Simulation summary

Task: estimate the PBEsol result for the (001) facet of NiWO4 (P2/c, no. 13) (9.8 Å thin film) (remark: not the ground state).
Answer: largest spin moment on one atom 1.482 μB